Calculated properties

compound, space group, case, functional, result, measured
HfSiC2, R3m, -, PET-OMAD-S (machine-learned potential), shear modulus (Hill average) 54.58 GPa; Young's modulus (Hill average) 147.5 GPa; elastic constant C11 285.1 GPa; elastic constant C12 94.35 GPa; elastic constant C13 100.4 GPa; elastic constant C33 334.7 GPa, -
Hf2Ag, Cmmm, -, PET-OMat-S (machine-learned potential), shear modulus (Hill average) 28.37 GPa; Young's modulus (Hill average) 77.66 GPa; highest zone-centre vibration of the computed cell 132.5 cm⁻¹; energy relative to the I4/mmm order 231.1 meV/atom, -
CrNbC2, P-6m2, -, PET-OMat-S (machine-learned potential), shear modulus (Hill average) 188.9 GPa; Young's modulus (Hill average) 465.1 GPa; elastic constant C11 499.1 GPa; elastic constant C12 151.0 GPa; elastic constant C13 149.6 GPa; elastic constant C33 733.3 GPa, -
In2ScAlN4, I-42m, -, PET-MAD-S 1.6 (machine-learned potential), shear modulus (Hill average) 66.76 GPa; Young's modulus (Hill average) 174.8 GPa; elastic constant C11 206.8 GPa; elastic constant C12 128.1 GPa; elastic constant C13 128.2 GPa; elastic constant C33 193.9 GPa, -
B1 InN, -, -, PBEsol, shear modulus (Hill average) 102.9 GPa; Young's modulus (Hill average) 256.1 GPa; elastic constant C11 279.2 GPa; elastic constant C12 111.2 GPa; elastic constant C44 117.8 GPa; Poisson's ratio (Hill average) 0.245, -
NaAg4Sb2, R-3m, -, PET-OMAD-S (machine-learned potential), shear modulus (Hill average) 13.55 GPa; Young's modulus (Hill average) 36.81 GPa; elastic constant C11 103.9 GPa; elastic constant C12 58.19 GPa; elastic constant C13 20.51 GPa; elastic constant C33 42.23 GPa, -
Cs2WBr3I3, R3m, -, SevenNet-l3i5 (machine-learned potential), shear modulus (Hill average) 3.58 GPa; Young's modulus (Hill average) 9.52 GPa; elastic constant C11 14.71 GPa; elastic constant C12 6.97 GPa; elastic constant C13 6.33 GPa; elastic constant C33 15.35 GPa, -
hcp Al, P63/mmc, initial structure: hcp, MACE-MPA-0 (machine-learned potential), shear modulus (Hill average) 18.83 GPa; Young's modulus (Hill average) 52.21 GPa; energy relative to the fcc structure 18.20 meV/atom, "Al (Fm-3m): Young's modulus = 70 GPa (thin rod); Al (fcc, Fm-3m): shear modulus = 25 GPa (298 K)"
C7Si5, C2, -, GFN1-xTB (tight binding), shear modulus (Hill average) 136.7 GPa; Young's modulus (Hill average) 340.6 GPa; Poisson's ratio (Hill average) 0.246; Vickers hardness (empirical estimate) 20.65 GPa; longitudinal speed of sound in a polycrystal 11.62 km/s; transverse speed of sound in a polycrystal 6.745 km/s, -
InTe, R3m, -, PBE+D3(BJ), shear modulus (Hill average) 13.51 GPa; Young's modulus (Hill average) 34.06 GPa; energy relative to the P-6m2 structure -0.79 meV/atom; Poisson's ratio (Hill average) 0.260, -
Mg2SnGeO6, R3, -, SevenNet-l3i5 (machine-learned potential), shear modulus (Hill average) 91.41 GPa; Young's modulus (Hill average) 232.3 GPa; elastic constant C11 303.6 GPa; elastic constant C12 118.2 GPa; elastic constant C13 99.18 GPa; elastic constant C33 280.3 GPa, -
SiGe, P-6m2, -, optB88-vdW, shear modulus (Hill average) 55.52 GPa; Young's modulus (Hill average) 132.4 GPa; elastic constant C11 153.4 GPa; elastic constant C12 37.94 GPa; elastic constant C13 23.24 GPa, -